{"compound": "Cr3V5(110)", "space_group": "P4/mmm, #123", "system": "8.2 Å film", "method": "r²SCAN+rVV10", "density of states N(E) averaged over approximately EF ± 0.2 eV [states/eV per atom]": 1.025}
{"compound": "Ti4Co3", "space_group": "P63/m", "system": "(0001) surface, 8.4 Å film", "method": "r2SCAN", "density of states N(E) averaged over approximately EF ± 0.2 eV [states/eV per atom]": 1.029}